DFT results

1. NaLiMg2As2 (P-4m2): r²SCAN electronic permittivity by r2SCAN 6.90
2. AlLi2NaAs2 (I-42d): r²SCAN electronic permittivity by r2SCAN 7.13
3. K2AuScI6 (P4/mmm): r²SCAN electronic permittivity by r2SCAN 5.34
4. Ta2Rb3AsS11 (Cc): r²SCAN electronic permittivity by r2SCAN 4.90
5. Sn2NaBr5 (C2/c): r²SCAN electronic permittivity by r2SCAN 4.83
6. Cs3NbF8 (I-42m): r²SCAN electronic permittivity by r2SCAN 2.38
7. Cs2I3HF2 (C2/m): r²SCAN electronic permittivity by r2SCAN 3.13
8. Hg2SiTe4 (I-4): r²SCAN electronic permittivity by r2SCAN 11.38